First-principles data

GeI$_2$LaY (space group P2/m)
functional: PBEsol0
remark: doubtful: it includes the strain energy of another functional's geometry
alloy formation enthalpy from the R$\bar{3}$m parent compounds La$_2$GeI$_2$ and Y$_2$GeI$_2$: 12.40 meV atom⁻¹